Computed values

* C2TaTi in R-3m: r2SCAN meta-GGA near-Fermi-level density of states (DOS, window half-width ≈ 0.2 eV) 0.258 states/eV per atom
* Pt4SiSn3 in Pm: TPSS near-Fermi-level density of states (DOS, window half-width ≈ 0.2 eV) 0.268 states/eV per atom
* AsNiSi in F-43m: DFT (PBEsol) near-Fermi-level density of states (DOS, window half-width ≈ 0.2 eV) 0.587 states/eV per atom, avg. Fermi velocity vF 5.758 10⁵ m/s
* CNa6Te in Pmmm: DFT (PBE) near-Fermi-level density of states (DOS, window half-width ≈ 0.2 eV) 0.258 states/eV per atom
* CCd2K4S2 in P4/mmm, P = 2 GPa: DFT (PBE) near-Fermi-level density of states (DOS, window half-width ≈ 0.2 eV) 0.468 states/eV per atom
* CsCl-type RuSc, -3.6% axial strain in the [001] direction: DFT (PBEsol) near-Fermi-level density of states (DOS, window half-width ≈ 0.2 eV) 0.885 states/eV per atom, avg. Fermi velocity vF 5.264 10⁵ m/s, elastic strain energy 15.04 meV atom⁻¹, σ (uniaxial, tension positive) -8.655 GPa
* CHfP3Ti3 in R3m, -3% axial strain in the [0001] direction: revPBE near-Fermi-level density of states (DOS, window half-width ≈ 0.2 eV) 0.513 states/eV per atom, elastic strain energy 7.231 meV atom⁻¹, σ (uniaxial, tension positive) -5.036 GPa
* ZrTi2N3 in Immm, -0.5% biaxial strain in the (001) plane: DFT-LDA near-Fermi-level density of states (DOS, window half-width ≈ 0.2 eV) 0.419 states/eV per atom
* rock-salt LaS in Fm-3m, +2% biaxial strain in the (001) plane: DFT (PBE) near-Fermi-level density of states (DOS, window half-width ≈ 0.2 eV) 0.619 states/eV per atom, avg. Fermi velocity vF 6.461 10⁵ m/s, elastic strain energy 12.25 meV atom⁻¹, mean in-plane stress σ∥ (positive = tensile) 3.717 GPa
* Pt4GeSi in P-6m2, on the lattice of Co4GeSi: DFT (PBEsol) near-Fermi-level density of states (DOS, window half-width ≈ 0.2 eV) 0.381 states/eV per atom
* AlLa2O6Ru in Fm-3m: PW91 near-Fermi-level density of states (DOS, window half-width ≈ 0.2 eV) 0.367 states/eV per atom, spin polarization near the Fermi level -54.16 %, maximum local spin moment 0.580 μB
* AlNb3PtW3 in R3: r2SCAN meta-GGA near-Fermi-level density of states (DOS, window half-width ≈ 0.2 eV) 1.123 states/eV per atom
* Ag3Pd3Sn2 in Pmm2, biaxially strained by -2.4% in the (100) plane: DFT-LDA near-Fermi-level density of states (DOS, window half-width ≈ 0.2 eV) 0.401 states/eV per atom
* IrCoAl2 in P4/mmm, +2.4% uniaxial strain along [100]: r2SCAN meta-GGA near-Fermi-level density of states (DOS, window half-width ≈ 0.2 eV) 0.197 states/eV per atom, avg. Fermi velocity vF 6.887 10⁵ m/s, spin polarization near the Fermi level 35.52 %, maximum local spin moment 0.632 μB
* AsClMnPd in P3m1, P = 4 GPa: DFT (PBE) (remark: doubtful) near-Fermi-level density of states (DOS, window half-width ≈ 0.2 eV) 0.290 states/eV per atom, spin polarization near the Fermi level -18.74 %
* HfSi4TiZr2 in Pm, biaxially strained by +2% in the (001) plane: WC near-Fermi-level density of states (DOS, window half-width ≈ 0.2 eV) 0.284 states/eV per atom